{"formula": "dissociative attachment (e + Al(OH) → OH⁻ + Al, gas phase)", "xc": "ωB97M-V//ωB97X-D3(BJ)", "remark": "not checked against measurements", "thermochemical threshold energy at 0 K [eV]": 3.97}
{"formula": "gas-phase reaction Sn(vinyl)Cl3 → SnCl3 + vinyl", "xc": "a collision-limit estimate on ωB97M(2)//PBE0-D3(BJ)", "remark": "not checked against measurements", "log10 of an upper bound on the high-pressure rate constant in s⁻¹ (200 °C)": -16.1, "log10 of an upper bound on the high-pressure rate constant in s⁻¹ (300 °C)": -9.9, "log10 of an upper bound on the high-pressure rate constant in s⁻¹ (400 °C)": -5.6}
{"formula": "amorphous-phase InGaZnO₄", "case": "In atom (bonded to 5 O and 1 H; to 6 O without the defect; 2.09 Å from the defect) at an O vacancy holding one H (charge -1; as H on metal; the missing O was bonded to 3 In and 1 Ga; nearest metals Ga at 2.0 Å, Ga at 2.2 Å, In at 2.3 Å, In at 2.3 Å and In at 2.9 Å)", "xc": "r²SCAN", "remark": "such values missed their lab check, which had only other elements; a learned potential made the glass; metals trap two of the electrons, and in HSE06 such forms are almost never as stable as charge +1; includes a lasting rearrangement of the glass", "quadrupole coupling C_Q of ¹¹⁵In [MHz]": -124, "field-gradient asymmetry η": 0.86}
{"formula": "Si(100)-(2×1), with one F on each dimer atom", "case": "etch step (*O)2(*SiF)SiF + HF(g) → (*O)2SiF2 + *SiHF (HF breaking the Si-Si dimer bond; O inserted in two of its back bonds), 1.18 nm² cell", "xc": "r2SCAN+rVV10", "zero-point correction to the activation barrier (from the adsorbed state) [eV]": -0.12, "zero-point correction to the transition-state energy (relative to the separated reactants) [eV]": -0.06, "zero-point correction to the adsorption energy before reaction [eV]": 0.07, "zero-point correction to the reaction energy (from the separated reactants to the product) [eV]": 0.05}
{"formula": "gaseous CHBrI", "case": "name: bromoiodomethyl radical", "xc": "r2SCAN-D4//ωB97X-D3(BJ)", "remark": "not checked against measurements", "vertical ionization energy [eV]": 8.04, "vertical electron affinity [eV]": 0.56, "adiabatic electron affinity [eV]": 1.68, "anion vertical detachment energy [eV]": 2.52}
{"formula": "aqueous-phase Ge–H bond breaking induced by OH⁻ in the GeH(SiH₃)F–H cluster representing SiGe", "case": "microsolvated by 3 extra waters, 1 mol/L etchant, associative route", "xc": "r2SCAN-D4/SMD//B3LYP-D4", "remark": "this method missed its lab check; no saddle was found, so a constrained structure stands in for it; in ωB97M-V/SMD it lies below a neighboring minimum, so is no barrier from that side", "Gibbs energy of the second transition state relative to the separated reactants (Ge-H breaks, 25 °C) [kJ/mol]": 78.7}
{"formula": "parallel-plate capacitor of wurtzite-type AlN(0001) with both W(110) plates grounded", "case": "10 cation planes thick, bcc W strained to fit the film, abrupt single-domain model, planes counted from the interface that the polarization points away from", "xc": "r2SCAN+rVV10", "remark": "not checked against measurements", "density of states at the Fermi level in cation plane 1 [per eV per cation]": 0.011, "density of states at the Fermi level in cation plane 2 [per eV per cation]": 0.00090, "density of states at the Fermi level in cation plane 3 [per eV per cation]": 9.6e-05, "density of states at the Fermi level in cation plane 4 [per eV per cation]": 9.8e-06, "density of states at the Fermi level in cation plane 5 [per eV per cation]": 1.7e-06, "density of states at the Fermi level in cation plane 6 [per eV per cation]": 5.1e-06}
{"formula": "a single Ru adatom on Ru(0001) with Sn in a quarter of its top layer", "xc": "GGA-PBEsol", "remark": "not checked against measurements; functionals disagree on its spin; the added element's arrangement is assumed", "hopping diffusion barrier in the easiest direction [eV]": 0.967}
{"formula": "Si₀.₅Ge₀.₅(100)-(2×1):H with one H per dimer atom", "case": "C atom (in C3H7O2; bonded to H, 2 O and C) of reacted EtCOOH (turned into C3H7O2 (with H from the slab, on Si)), adsorbed at an areal density of 0.82/nm²", "xc": "r2SCAN+rVV10", "remark": "one random arrangement of the alloy; other products may be lower", "bond length C-H [Å]": 1.10, "shortest bond length C-O [Å]": 1.41, "longest bond length C-O [Å]": 1.42, "bond length C-C [Å]": 1.51, "height above the adsorbate-free surface's top heavy atom [Å]": 1.8}
{"formula": "dmap adsorbed on Ni/Si-terminated NiSi(111) precovered with 7.8 O per nm²", "case": "1.16 nm² cell, dmap: 1-dimethylamino-2-propoxide", "xc": "optB88-vdW//rev-vdW-DF2", "remark": "the same calculation in rev-vdW-DF2 missed its lab check on clean surfaces; the surface itself rearranges; the layer rearranges into a lower form than its reference; the layer has a lower arrangement that the search missed; the search may have missed a lower arrangement of the layer", "formation energy (against CH4(g), H2O(g), NH3(g) and H2(g)) [eV]": 2.34, "change in adsorption energy from the clean surface (positive if weaker) [eV]": 0.12}
{"formula": "gaseous InCl2(dmae)⁻", "case": "doublet, anion of: dichloro(2-dimethylaminoethoxo)indium", "xc": "ωB97X-D3(BJ)", "shortest In-Cl distance (center to ligand) [Å]": 2.509, "longest In-Cl distance (center to ligand) [Å]": 2.565, "In-O distance [Å]": 2.123, "In-N distance [Å]": 2.453, "Cl-In-Cl angle [degrees]": 111, "smallest Cl-In-N angle [degrees]": 83}
{"formula": "a-SiO₂ with a surface OH coverage of 4.1 per nm²", "case": "acetylacetone (enol) adsorbed, 1.45 nm² of surface per supercell", "xc": "transition-state theory on rev-vdW-DF2//r2SCAN+rVV10", "remark": "not checked against measurements; one patch of a glass that a learned potential made; the slab has a lower form", "Arrhenius activation energy of molecular desorption (250 °C) [eV]": 0.97, "log10 of the rate constant of molecular desorption in s⁻¹ (150 °C)": 6.5, "log10 of the rate constant of molecular desorption in s⁻¹ (250 °C)": 8.7, "log10 of the rate constant of molecular desorption in s⁻¹ (350 °C)": 10.2, "log10 of the rate constant of molecular desorption in s⁻¹ (450 °C)": 11.3}